Calculated properties

crystal; space group; system; expt.; method; remark; incompressibility [GPa]
orthorhombic Nb₂MoWS₈; Pmm2; -; -; rVV10; -; 55
monoclinic GaAsO₄ (gallium orthoarsenate); P2₁/c; in the unit cell of ScAsO₄; -; PBEsol; -; 133
PtCu5; Cmmm; at 5 GPa; -; PBEsol; -; 213
rock-salt HgS; Fm-3m; -; HgS (α (cinnabar), P3121): bulk modulus 19.4 GPa (298 K); LDA; -; 92
EuMg2Ag4; I4/mmm; -; -; SevenNet-0 (machine-learned potential); -; 55
trigonal TlZnSbBr₆; P312; in the unit cell of TlCdSbBr₆; -; PET-OMAD-S (machine-learned potential); -; 13
LaPdAl5; P4/mmm; -; -; r²SCAN; -; 85
orthorhombic Sr₂AuIn; Amm2; -; -; PBEsol; -; 33
CdFe2O4; Imma; -; -; r²SCAN; -; 174
MnS; P42/mnm; on the lattice of CdS; MnS (alabandite, Fm-3m): bulk modulus 81 GPa (XRD under pressure); PET-OMat-S (machine-learned potential); -; 33
hexagonal NaCuSe; P6₃/mmc; -; -; PBEsol; -; 44
monoclinic Ta₂WMo₆; C2/m; -; -; EAM (force field); -; 259
triclinic Ag₂ZnBr₂I₂; P1; -; -; HSE06; -; 13
monoclinic MgBePbGeAs₄; C2; -; -; PET-MAD-S 1.6+D3(BJ) (machine-learned potential); -; 59
Ti3NbRu3Co; P4mm; -; -; CHGNet 0.3.0 (machine-learned potential); -; 183
monoclinic Fe₉Ge; C2/m; -; -; MACE-MPA-0 (machine-learned potential); -; 196
rhombohedral Al₇P₂BiSb₄; R3m; -; -; PET-OMat-S (machine-learned potential); -; 52
hexagonal V₄AuAlB₂; P6̄m2; -; -; PBEsol; -; 177
Ru6Al5Si; Cmmm; -; -; SevenNet-l3i5 (machine-learned potential); -; 217
hexagonal NbTe (niobium monotelluride); P6₃/mmc; -; -; PBEsol; -; 130
tetragonal Mg₄Ta₂Ni₃Pd₃; P4/mmm; in the unit cell of Mg₄Ta₂Pd₃Pt₃; -; HSE06; -; 85
monoclinic NaTiPO₅; C2/c; -; -; SevenNet-0+D3(BJ) (machine-learned potential); -; 94
PtAgCu2; Pmm2; -; -; EAM (force field); -; 144
CsK3S2; P-4m2; -; -; vdW-DF-C09; -; 21
MgPdAu6; I4/mmm; -; -; PBEsol; -; 158
tetragonal YIr₂Ge₂; P4/nmm; -; -; PBEsol; -; 177
monoclinic Se₂F; C2/m; -; -; vdW-DF3-opt1; doubtful: the smearing may have much effect on the result; 28
Co2AlGa2; P-3m1; on the lattice of Co2AlSi2; -; MACE-MPA-0 (machine-learned potential); -; 222
orthorhombic LuInTe₃; Cmc2₁; -; -; MACE-MPA-0+D3(BJ) (machine-learned potential); -; 24
rhombohedral CaMgPH; R3̄m; -; -; r²SCAN; -; 55
tetragonal ZrGaAl₂; P4/mmm; -; -; MACE-MPA-0 (machine-learned potential); -; 108
rhombohedral W₆AgSe₈; R3̄; in the unit cell of Cr₆AgSe₈; -; SevenNet-l3i5 (machine-learned potential); -; 99